DFT results

DFT (r2SCAN) predicts that SmPt2Si2 (P4/nmm, No. 129) has a transport spin polarization (negative if minority spins dominate) of 0.0 %, a smallest principal value of the plasma frequency tensor of 3.44 eV, a max. eigenvalue of the ωp tensor of 5.42 eV, a ρλ product of 12.8 10⁻¹⁶ Ω m², a resistivity × electron MFP, best axis of 10.4 10⁻¹⁶ Ω m² and a resistivity scaling figure of merit ρ0 × λ (worst axis) of 23.6 10⁻¹⁶ Ω m². DFT (r2SCAN) gives Ni3Sn-type Mg3Cd a transport spin polarization (negative if minority spins dominate) of 0.0 %. DFT (r2SCAN) gives YPtSi (Pnma, No. 62) a transport spin polarization (negative if minority spins dominate) of 0.0 %, a smallest principal value of the plasma frequency tensor of 3.32 eV, a max. eigenvalue of the ωp tensor of 5.06 eV, a ρλ product of 17.1 10⁻¹⁶ Ω m², a resistivity × electron MFP, best axis of 10.7 10⁻¹⁶ Ω m² and a resistivity scaling figure of merit ρ0 × λ (worst axis) of 24.9 10⁻¹⁶ Ω m².